When the gas-phase dissociative ionization e⁻ + VO(OiPr) → VO + OiPr⁺ (rearranged) + 2 e⁻ is calculated with r2SCAN-D4//ωB97X-D3(BJ) (remark: not checked against measurements), the reaction threshold energy from thermochemistry at 0 K is 9.47 eV.